hexagonal Sc2BN3 in P63mc
functional: GGA-PBEsol
calculated bandgap: 2.3 eV

rhombohedral zinc germanium dinitride (ZnGeN2) in R3m
functional: PBEsol0
calculated Eg (direct): 1.110 eV
measured: ZnGeN2 (Pna21): band gap 3.4 eV (photoluminescence)

rhombohedral Pb2SeTe in R-3m
functional: GGA-PBE
V/N: 33 Å3/atom

tetragonal cupric selenide (CuSe) in P42/mmc
functional: MACE-MPA-0 (machine-learned potential)
stiffness matrix element C44: 4.16 GPa

tetragonal RbKMnF4 in I4mm, +3% biaxial strain in the (100) plane
functional: GGA-PBE
hole effective mass mh* harmonically averaged over directions: 1.314 m₀
highest spin magnetic moment among all atomic sites: 4.465 μB
energy difference ΔE with respect to the unstrained lattice: 6.245 meV atom⁻¹
mean biaxial stress (tension positive): 1.960 GPa

orthorhombic KScSn2O6 in Amm2
functional: r²SCAN
hole effective mass mh* harmonically averaged over directions: 1.578 m₀

trigonal Al4TeSe2S in P3m1
functional: HSE06@PBE
calculated bandgap: 1.1 eV

ScGe2TaO6 in Fm-3m
functional: GGA-PBE
V/N: 13 Å3/atom